DFT results

Task: estimate the LDA result for Tl₂MgGeS₄ (I-42m).
Answer: electron effective mass m* 0.32 m_0